Simulation summary

We ran r2SCAN+rVV10 on tetrakis(dimethylamido)hafnium adsorbed on a full inhibitor layer of dichlorodimethylsilane (bound by SiMe2Cl2 + H* → SiC2H6Cl* + HCl; 2.8 per nm²) on amorphous SiO2 with 4.1 OH per nm² (1.45 nm² cell) (remark: not checked against measurements; one patch of a glass that a learned potential made; the slab has a lower form) and found that its adsorption energy for molecular (undissociated) adsorption, negative if favourable is -0.67 eV.